formula & space group & system & theory & result \\
\hline
CdGePAs & R3m & -2% uniaxial strain along [0001] & LDA & density of states within about 0.2 eV of the Fermi level 0.338 states/eV per atom \\
Zr6CN3 & R3 & biaxial ε_∥ = -3%, (0001) plane & r2SCAN & density of states within about 0.2 eV of the Fermi level 0.597 states/eV per atom; energy relative to the unstrained cell 35.89 meV/atom; mean in-plane stress, positive in tension -13.29 GPa \\